First-principles data

Within r2SCAN, AuAlSn in C2/m is found to have a formation energy of -0.18 eV/atom.
Within r2SCAN+rVV10, Cs<sub>2</sub>RbKI<sub>4</sub> in P2/m is found to have a formation energy of -1.73 eV/atom.
Within r2SCAN+rVV10, Sn<sub>2</sub>TeSe<sub>2</sub> in Immm is found to have a formation energy of -0.30 eV/atom.
Cs<sub>2</sub>K<sub>3</sub>OsO<sub>6</sub> in C2/m was studied in r2SCAN, where its formation energy equals -1.49 eV/atom.
Sc2Zr3TaN6 in C2/m was studied in r2SCAN, where its formation energy equals -1.91 eV/atom.
Within r2SCAN, TaNb4Si3 in I4/mcm is found to have a formation energy of -0.68 eV/atom.
Ce<sub>2</sub>Cu<sub>2</sub>Cd in C2/m was studied in r2SCAN, where its formation energy equals -0.20 eV/atom.
Within r2SCAN, Au<sub>6</sub>ZnGa<sub>2</sub> in C2/m is found to have a formation energy of -0.11 eV/atom.
BaLaGe in P4/nmm was studied in r2SCAN, where its formation energy equals -0.66 eV/atom.
Within r2SCAN, Er<sub>2</sub>Ru<sub>3</sub>Ge<sub>5</sub> in Ibam is found to have a formation energy of -0.67 eV/atom.
Within r2SCAN+rVV10, Ba3Ir in P63/mcm is found to have a formation energy of -0.15 eV/atom.
Within r2SCAN+rVV10, Hg2AuInS4 in I-42m is found to have a formation energy of -0.28 eV/atom.